{"formula": "monoclinic CH4NaO7P2Sm", "sg": "P2_1/c", "xc": "r2SCAN+rVV10", "distance to the next valence band [eV]": 0.00}